Computed values

crystal; symmetry; functional; bulk modulus [GPa]
Nb2Sb2S7; Imm2; r2SCAN+rVV10; 25
Ba4Sr4Ca5; I4/m; r2SCAN; 12